Computed values

Compound & Symmetry & Functional & Remark & Result \\
\hline
ordered V3W1.5Mo0.5 & P21/m & r²SCAN & - & average volume of vanadium atoms by Bader partitioning 11.0 Å3; average volume of tungsten atoms by Bader partitioning 19.4 Å3; average volume of molybdenum atoms by Bader partitioning 18.4 Å3 \\
scandium palladium boride (ScPd5B) & P4/mmm & r²SCAN & - & PDOS(E_F) of scandium 3d orbitals per eV per atom of Sc 0.44; PDOS(E_F) of palladium 4d orbitals per eV per atom of Pd 0.26; PDOS(E_F) of boron 2p orbitals per eV per atom of B 0.25 \\
potassium manganese aluminum oxide (KMn3AlO8) & Cm & HSE06 & - & computed band gap 3.30 eV \\
Nb-Fe-Ni compound NbFe2Ni8 & C2/m & r²SCAN & metallic, and in good metals electrons carry most of the heat & Pugh's ratio B/G 2.42; longitudinal sound velocity 5.97 km/s; transverse elastic wave velocity v_t 3.08 km/s; average sound speed v_avg 3.45 km/s; T_Debye 456 K; κ_L,min 1.3 W/m·K \\